DFT results

Task: estimate the DFT (PBEsol) result for a (010)-oriented RuCoNi surface [Pmm2] (slab thickness = 12.5 Å).
Answer: work function 4.9 eV